First-principles data

According to r2SCAN+rVV10, CsLu5Se8 (space group C2/m) has a bulk modulus (K) of 42 GPa, a shear elastic modulus of 25 GPa and a Young's modulus of elasticity of 62 GPa. According to r2SCAN+rVV10, MgPuO2(OH)4·2H2O (space group P1) has a bulk modulus (K) of 73 GPa, a shear elastic modulus of 22 GPa and a Young's modulus of elasticity of 61 GPa.